Computed values

r²SCAN+rVV10 run on bare GaN (10-10) slab subjected to +3.0% in-plane strain, neutral O atom on N's site, 1.40 nm² cell (remark: this method missed its lab check; includes a rearrangement of the surface; may include the trapping of the dopant's carrier) finished: layer-6-to-layer-4 segregation energy, negative values favour segregation = -0.06 eV